Simulation summary

| formula | symmetry | functional | energy relative to the composition-weighted average of SnSi₆C and SnGe₆C in their Cm forms [meV per atom] |
|---|---|---|---|
| SnSi₄Ge₂C | Cm | r2SCAN+SOC | 7.909 |